DFT results

compound; case; functional; remark; change in the ferromagnetic slab's spin moment on coating [μB per molecule]
clean cobalt (0001) surface; ordered monolayer of the phosphonic acid C12H27O3P (R-PO(OH)2 → RPO3* + H2, R = dodecyl), grafting density 3.81 molecules/nm², 1 per simulation cell; BEEF-vdW on rev-vdW-DF2 geometries; "not checked against measurements; uncertain by about 0.2 μB"; 0.3